Simulation summary

With r2SCAN+rVV10, we obtain for HfGeSb6Te12 [P3m1, No. 156] a volume of 33.1 Å³/atom.
Calculations on Ta2MoC3 [I4/mmm, No. 139] with HSE06 hybrid DFT yield a calculated band gap of 0.00 eV.
Calculations on Ba2N [P-3m1, No. 164] with r2SCAN+rVV10 yield a density of 4.62 g/cm³, a cohesive energy of 3.72 eV/atom and a states at Fermi level of 0.596 per eV per atom.
With r2SCAN meta-GGA, we obtain for Ba2Ag2O5 [Pbam, No. 55] a volume of 15.5 Å³/atom.
Calculations on the (001) face of LuTa4Re3Os2 [P4/mmm, No. 123] with r2SCAN meta-GGA yield a surface energy of 2.43 J/m2.
Calculations on ZrSnTe [P4/nmm, No. 129] with r2SCAN meta-GGA yield a mean surface energy of the equilibrium shape of 0.58 J/m², a share of the equilibrium shape on its main form of face of 44 %, a flatness of the equilibrium shape of 1.96, an elongation of the equilibrium shape of 1, a sphericity of the equilibrium shape of 0.84 and a formation energy of a 5 nm particle of -0.655 eV per atom.
Calculations on BaTiN2 [Pbca] with HSE06 hybrid DFT yield a calculated band gap of 2.99 eV.
Calculations on Al5Si4C4N5 [P3m1] with r2SCAN+rVV10 yield a shear modulus of 157 GPa and a Young's modulus of 379 GPa.
With r2SCAN+rVV10, we obtain for the (210) face of Ba2PtH4 [Pnma, No. 62] an ionization energy of 2.75 eV.
With r2SCAN meta-GGA, we obtain for a neutral vacancy on the O sublattice in Pb3Ru3O11 [Pn-3, No. 201] a change of the net moment by a vacancy of -1.03 μB.
Calculations on Au2Ti6N5 [R-3m, No. 166] with r2SCAN meta-GGA yield a bulk modulus of 224 GPa.
With r2SCAN+rVV10, we obtain for Ga2SeS [P63mc] a volume of 23.1 Å³/atom.
With r2SCAN+rVV10, we obtain for RbAsSeS5 [Pmn2_1, No. 31] (without spin polarization) a density of 2.93 g/cm³ and a cohesive energy of 3.09 eV/atom.
With r2SCAN meta-GGA, we obtain for Mo3As [Pm-3n, No. 223] a volume of 15.0 Å³/atom.
With HSE06 hybrid DFT, we obtain for Ba3Sr4Ca2Mg6Cu6P12 [P-3, No. 147] a volume of 22.3 Å³/atom.
With HSE06 hybrid DFT, we obtain for Nd2O2(CO3) [Cmcm] (remark: 4f levels left out) a calculated band gap of 5.54 eV.